formula, symmetry, system, theory, remark, result
α-Ti, -, -, LDA (VWN), -, DOS near EF (about ±0.2 eV) 1.142 states/eV per atom; average band velocity magnitude at EF 2.465 10⁵ m/s
PTeAsSe2, "Cm, no. 8", "atomically thin sheet, layer count 1", PBE+D3(BJ), "doubtful: the k-points may have missed a band edge, or a crossing of bands", calculated electronic band gap 0.25 eV